{"compound": "LiBeP", "space_group": "P4/nmm", "system": "(100) surface, 3.6 Å film", "method": "HSE06@PBE", "calculated band gap [eV]": 2.50}